r2SCAN with HSE06's shift gives amorphous As28Ge8Te40Se24 (remark: a learned potential made the glass) a refractive index n at λ = 1550 nm of 3.591. r2SCAN with HSE06's shift predicts that amorphous Ge37As6Se57 (remark: a learned potential made the glass; this method failed a lab check: Tauc gap, between like materials) has a calculated optical band gap Eg from the Tauc plot of 1.30 eV. r2SCAN+rVV10 gives Ge₁₅S₅₀Te₃₅ glass (remark: a learned potential made the glass) a mass density ρm of 3.942 g/cm3, a Young's modulus of 17.9 GPa, a mean coordination of 2.37, a mean bond length of 2.402 Å and a formation energy per atom of -0.0608 eV per atom. r2SCAN+rVV10 gives amorphous Ge20Te50Se25S5 (remark: a learned potential made the glass) a mass density ρm of 4.965 g/cm3, a Young's modulus of 19.0 GPa, a mean coordination of 2.47, a mean bond length of 2.564 Å and a formation energy per atom of -0.0407 eV per atom. r²SCAN predicts that amorphous Si57Al30Y13 oxide (remark: a learned potential made the glass) has an εs of 6.21. r2SCAN with HSE06's shift gives 52ZnO–30GeO₂–18SiO₂ glass (mol%) (remark: a learned potential made the glass) a refractive index n at λ = 633 nm of 1.805. r2SCAN+rVV10 gives Ge₃₀S₄₀Se₃₀ glass (remark: a learned potential made the glass) a mass density ρm of 3.307 g/cm3, a Young's modulus of 15.6 GPa, a mean coordination of 2.60, a mean bond length of 2.288 Å and a formation energy per atom of -0.233 eV per atom. r2SCAN+rVV10 predicts that 65.2ZnO–12.4Ga₂O₃–22.5WO₃ glass (mol%) (remark: a learned potential made the glass) has a mass density ρm of 5.745 g/cm3, a Young's modulus of 66.6 GPa, an average cation CN of 4.46, a mean bond length of 1.929 Å and a formation energy per atom of -1.87 eV per atom. r2SCAN+rVV10 gives Si₈₉H₁₁ glass (2.263 g/cc) (remark: a learned potential made the glass) a Young's modulus of 106 GPa, a mean bond length of 2.345 Å, a formation energy per atom of 0.247 eV per atom and a hydrostatic stress (compression positive) of 1.7 GPa. r²SCAN gives 63La₂O₃–37Nb₂O₅ glass (mol%) (remark: a learned potential made the glass) an εs of 22.9. r2SCAN+rVV10 predicts that amorphous Ga26Ge20Se54 (remark: a learned potential made the glass) has a mass density ρm of 4.797 g/cm3, a Young's modulus of 34.9 GPa, a mean coordination of 3.15, a mean bond length of 2.482 Å and a formation energy per atom of -0.402 eV per atom. r2SCAN with HSE06's shift predicts that amorphous Ge27In20Se36Te17 (remark: a learned potential made the glass) has a refractive index n at λ = 1550 nm of 3.840. r²SCAN gives glassy Co₄₀Fe₄₀Y₂₀ (remark: a learned potential made the glass) a mass density ρm of 6.911 g/cm3, a mean coordination of 12.2, a mean bond length of 2.764 Å and a formation energy per atom of 0.0377 eV per atom. r2SCAN+rVV10 predicts that 67.5SiO₂–18.5K₂O–10.6B₂O₃–3.3Li₂O glass (mol%) (remark: a learned potential made the glass) has a mean bond length of 2.129 Å and a formation energy per atom of -2.75 eV per atom. r2SCAN+rVV10 predicts that B₀.₄₃Al₀.₂₉Si₀.₂₈O₀.₈₂N₀.₅₄₇ glass (remark: a learned potential made the glass) has a mass density ρm of 2.476 g/cm3, a Young's modulus of 110 GPa, an average cation CN of 3.57, a mean bond length of 1.633 Å and a formation energy per atom of -2.05 eV per atom. r²SCAN predicts that amorphous Si70Al30 oxynitride with 20% N (remark: a learned potential made the glass) has an εs of 5.40. r²SCAN predicts that amorphous Si29Ge26Se45 (remark: a learned potential made the glass) has an εs of 13.0. r²SCAN predicts that 35.1Ga₂O₃–37.8GeO₂–27WO₃ glass (mol%) (remark: a learned potential made the glass) has an εs of 8.99. r2SCAN with HSE06's shift predicts that As₅₀Sb₁₁Sn₉Te₃₀ glass (remark: a learned potential made the glass) has a refractive index n at λ = 1550 nm of 5.008. r²SCAN gives Cu₆₀N₄₀ glass (remark: a learned potential made the glass) a mass density ρm of 5.719 g/cm3, a mean coordination of 7.64, a mean bond length of 2.392 Å and a formation energy per atom of 0.651 eV per atom. r2SCAN+rVV10 predicts that C₉₅H₅ glass (3.050 g/cc) (remark: a learned potential made the glass) has a Young's modulus of 694 GPa, a mean coordination of 3.72, a mean bond length of 1.520 Å, a formation energy per atom of 0.560 eV per atom and a hydrostatic stress (compression positive) of 9.1 GPa. r2SCAN+rVV10 gives 28.2Bi₂O₃–46.2PbO–25.6BaO glass (mol%) (remark: a learned potential made the glass) a mass density ρm of 7.289 g/cm3, a Young's modulus of 28.3 GPa, an average cation CN of 4.43, a mean bond length of 2.368 Å and a formation energy per atom of -1.55 eV per atom. r2SCAN with HSE06's shift predicts that SiO₀.₀₆₈N₁.₂₈₈ glass (remark: a learned potential made the glass) has a calculated optical band gap Eg from the Tauc plot of 4.60 eV and a refractive index n at λ = 633 nm of 2.029. HSE gives amorphous Ge19Sb8S73 (remark: a learned potential made the glass) a calculated electronic band gap ignoring tail states of 3.06 eV.